DFT results

HSE predicts that the magnesium zinc sulfide MgZn₂S₃ in Cmc2₁, #36 has a κL along the highest-κL direction (BTE, HSE06, 300 K) of 16.73 W/m-K. HSE predicts that cubic pyrochlore Ge₂O₇Y₂ has a κL along the highest-κL direction (BTE, HSE06, 300 K) of 6.33 W/m-K.